Simulation summary

1. TaNbMoRh in F-43m, Au substituting for Rh, 1 in 8: r2SCAN DOS within ~0.4 eV of EF 0.845 states/eV per atom